DFT results

r²SCAN gives Pt3Al (Pm-3m, #221) a N(E) within ~0.2 eV of EF of 0.651 states/eV per atom, a mean Fermi speed of 3.982 10⁵ m/s, a G_Hill of 102.7 GPa, an aggregate Young's modulus Y (VRH) of 271.0 GPa, a stiffness matrix element C11 of 352.9 GPa and a stiffness matrix element C12 of 197.5 GPa.